Computed values

monoclinic U2SbAsSe2 in #11 by LDA → net magnetization 0.79 μB per atom
tetragonal KNaSmNbO5 in #129, (100) face, 11.3 Å thick by PBEsol → average nearest-neighbor distance 2.080 Å, film thickness (nucleus to nucleus) 12.02 Å, minimum interatomic distance 1.820 Å
monoclinic Be4SbAsN6 in #8 by HSE06 → hole conductivity effective mass (directional harmonic mean) 0.683 m_0, ΔH_mix relative to Be2SbN3 (Cmc21) and Be2AsN3 (Cmc21) 9.059 meV/atom
VGaO3 in P63/mmc, (10-10) surface, 10.9 Å film by PBEsol (remark: doubtful: this method may have relaxed the cell to another structure than the given one) → electronic density of states near the Fermi level (within about 0.2 eV) 0.403 states/eV per atom, degree of spin polarisation around E_F 89.83 %, maximum atom-resolved spin moment 1.389 μB
BeAg2SnS4 in I-4, (100) surface, 8.4 Å film by PBEsol → calculated lowest direct bandgap 1.313 eV
rhombohedral vanadium tantalum niobium carbide V2Ta3Nb2C7 in #160, point defect O_C (site 3 of 7), 4.76% O doping by PBEsol → electronic density of states near the Fermi level (within about 0.4 eV) 0.382 states/eV per atom
trigonal magnesium niobium oxide Mg3Nb6O11 in #164, point defect Ti_Nb, site fraction 1/12 by r²SCAN+D3(BJ) → total spin magnetic moment of the cell 0.995 μB, maximum atom-resolved spin moment 0.222 μB
trigonal rubidium mercury thallium chloride RbHgTlCl6 in #149 by PBEsol → static relative permittivity 9.2
tetragonal intermetallic Nb7Mo in #123, neutral point defect V_Nb (site 4 of 4), 32 atoms per supercell by r²SCAN (remark: doubtful: the result may have an error that comes from the set-up or the analysis) → average outward breathing displacement of the defect's nearest neighbours -0.018 Å
In4Ga3Te6Se in P-1 by SOGGA → calculated E_g 0.00 eV
rhombohedral barium tungsten oxide Ba3W2O9 in #166 by r²SCAN+rVV10 → calculated largest E_g near the Fermi energy 3.154 eV, calculated energy gap between occupied and unoccupied states 3.154 eV
rhombohedral calcium copper sulfide CaCu3S3 in #148, neutral point defect Cu_S, 28 atoms per supercell by r²SCAN → average outward breathing displacement of the defect's nearest neighbours 0.089 Å, maximum atomic displacement in the host lattice 0.309 Å
Mg8Bi in I4/mmm, (101) surface, 12.1 Å film by PBEsol → WF 3.56 eV
tetragonal intermetallic V2CrCo in #123, (110) face, 4.1 Å thick by r²SCAN (remark: doubtful) → net magnetization 0.15 μB per atom
monoclinic Hf5CN4 in #12, (100) face, 4.6 Å thick by PBEsol → calculated E_g 0.00 eV
orthorhombic zirconium molybdenum vanadium sulfide ZrMo2VS8 in #44 by PBEsol+DMFT → largest persistent d-electron local moment in the paramagnet 0.769 μB, instantaneous d-shell moment (maximum over sites) 1.872 μB